hexagonal Ti<sub>2</sub>GeN in P6<sub>3</sub>/mmc / r²SCAN / bulk modulus B 180 GPa
rhombohedral La<sub>4</sub>PtAg<sub>2</sub>In intermetallic in R-3m / r²SCAN / bulk modulus B 62 GPa
rhombohedral rubidium silver chloride (Rb<sub>3</sub>Ag<sub>4</sub>Cl<sub>9</sub>) in R-3m / r²SCAN+rVV10 / bulk modulus B 33 GPa
orthorhombic Sc<sub>6</sub>AgGa<sub>5</sub> intermetallic in Cmmm / r²SCAN / bulk modulus B 86 GPa